When AgPS<sub>2</sub> [C2/c, No. 15] is calculated with r²SCAN, the mean Bader basin volume (Ag) is 21.6 Å³, the mean Bader basin volume (P) is 19.0 Å³ and the mean Bader basin volume (S) is 24.3 Å³.

When Na<sub>3</sub>Ce<sub>2</sub>InS<sub>6</sub> [C2/m, No. 12] is calculated with r²SCAN, the mean Bader basin volume (Na) is 9.6 Å³, the mean Bader basin volume (Ce) is 20.2 Å³, the mean Bader basin volume (In) is 15.8 Å³ and the mean Bader basin volume (S) is 33.2 Å³.